* orthorhombic Ca2AgSi3 (Fmmm), Sn at the Si position (site 2 of 2), 1 out of 12: r2SCAN+SOC density of states within about 0.4 eV of the Fermi level 0.200 states/eV per atom
* tetragonal Mg3Pd12Ga (P4/mmm), Co at the Pd position (site 4 of 5), 1 out of 24: r2SCAN meta-GGA density of states within about 0.4 eV of the Fermi level 0.705 states/eV per atom, spin polarisation near the Fermi level -4.93 %, net spin moment of the cell 3.416 μB, largest spin moment on one atom 2.278 μB
* Rb4AlIn2GaAs4O2 (P1): GGA-PBEsol energy of mixing from Rb2InGaAs2O and Rb2AlInAs2O in the Cm structure 0.733 meV/atom
* In7N3P3As (Cm): HSE06 hybrid DFT density of states within about 0.4 eV of the Fermi level 0.028 states/eV per atom
* CdZn3S3Se (Pmm2), neutral Zn vacancy (site 3 of 3), 32-atom cell: r2SCAN+D3(BJ)-ATM (remark: doubtful: the moment doesn't fit the electron count, so bands are partly filled on this k-mesh) net spin moment of the cell 1.715 μB, largest spin moment on one atom 0.207 μB
* trigonal Hf4In2BN (P-3m1), C at the B position, 1 out of 4: GGA-PBEsol density of states within about 0.4 eV of the Fermi level 0.362 states/eV per atom
* CdZn2S3 (Cm), neutral S vacancy (site 6 of 6), 36-atom cell, from the pure elements: r2SCAN meta-GGA defect formation energy 2.38 eV
* fluorite-type PtSn2, Al at the Pt position, 1 out of 8: OFR2 (remark: doubtful) density of states within about 0.4 eV of the Fermi level 0.421 states/eV per atom
* monoclinic Fe5Co6Al (C2/m): r2SCAN meta-GGA volume 11.5 Å³ per atom
* orthorhombic Ba2SrO3 (Immm): RS-DDH calculated band gap 4.22 eV
* ZrTi2Pd3GeSi2 (Cm): GGA-PBEsol volume 17.2 Å³ per atom
* triclinic Zr3MoC2N2 (P1), neutral C-site vacancy (next to 1 Mo and 5 Zr), 32-atom host supercell, chemical potentials taken from the elemental phases: PET-MAD-S 1.6 (machine-learned potential) defect formation energy 1.61 eV
* monoclinic Fe5Co3B4 (Cm), neutral Co-site vacancy (next to 4 B, 4 Co and 7 Fe), 36-atom host supercell, chemical potentials taken from the elemental phases: r2SCAN meta-GGA defect formation energy 1.91 eV
* tetragonal In2PbF4 (I4/mmm), two-dimensional (2D) nanosheet, 3-layer slab: HISS+SOC electron affinity 3.49 eV
* DyAlO3 (Pnma), (001) surface, 10.3 Å film: HSE06 hybrid DFT net moment 1.00 μB per atom
* tetragonal CaNi4Sn6(001) surface (I-42m), t_film = 9.4 Å: HSE06 hybrid DFT (remark: doubtful: it includes the strain energy of another functional's geometry) surface energy 0.59 J/m²
* monoclinic AgAuTe (C2/m), S at the Te position, 25% S substitution: vdW-DF3-opt2 density of states within about 0.4 eV of the Fermi level 0.184 states/eV per atom
* MgCdSSe (P4/mmm), Zn substituting for Mg, 1 in 8: r2SCAN meta-GGA (remark: doubtful: it includes the strain energy of another functional's geometry) substitution energy 1.90 eV
* KAuCl2 (C2/m): WC calculated band gap 3.52 eV
* Ca2CdAuZn4 (Pm): GGA-PBEsol volume 19.5 Å³ per atom
* orthorhombic CdHfTiO5 (Cmc21): HSE06 hybrid DFT median energy of the optical transitions 8.935 eV
* trigonal MgPbSnS3 (P3m1): r2SCAN meta-GGA hole mass (harmonic mean over directions) 0.231 m_e
* Sr2PtH4 (I4/mmm), neutral Pt vacancy, 35-atom cell, from the pure elements: GGA-PBEsol defect formation energy 1.97 eV
* monoclinic Ca2Cd2P3 (C2/m): r2SCAN meta-GGA energy of formation -0.84 eV per atom
* tetragonal CaAg2GeSi (I4mm), neutral Ge-on-Si antisite, 25-atom simulation cell: HSE06 hybrid DFT density of states within about 0.4 eV of the Fermi level 0.263 states/eV per atom
* YPt2Ga, (10-10)-oriented film, about 11 Å thick, orientation given in the ordered crystal's axes, with nickel in place of the outermost platinum: GGA-PBEsol mean distance to the nearest neighbour 2.584 Å, height between the outermost atoms 9.556 Å, distance from a replaced site to the nearest atom of the rest of the film 2.429 Å
* monoclinic Sn4GeS5Se5 (Cm), two-dimensional (2D) nanosheet, 2-layer slab: r2SCAN+rVV10 (remark: doubtful) electron affinity 5.85 eV
* rhombohedral Na2HfI6 (R-3), two-dimensional (2D) nanosheet, layer number N = 1: PET-OMat-S+D3(BJ) (machine-learned potential) energy of formation -1.31 eV per atom
* triclinic Ge5Si7C4 (P1): HSE06 hybrid DFT density of states within about 0.4 eV of the Fermi level 0.058 states/eV per atom
* rhombohedral V2RhC (R3m): MACE-MPA-0 (machine-learned potential) bulk modulus 203 GPa
* monoclinic Sc3Pt2Zn9 (C2/m), neutral Sc-site vacancy (next to 4 Pt and 12 Zn), 28-atom simulation cell: r2SCAN meta-GGA mean outward shift of the defect site's first shell of neighbours -0.032 Å, largest shift of a host atom 0.335 Å
* monoclinic Zn2SnSe3S (Cm): SOGGA11 volume 28.2 Å³ per atom